crystal & space group & method & formation energy per atom [eV/atom] \\
\hline
KNaAgF$_{6}$ & C2 & DFT (r2SCAN) & -2.0 \\
Li$_{3}$MnSbO$_{6}$ & C2 & r2SCAN+U & -2.0 \\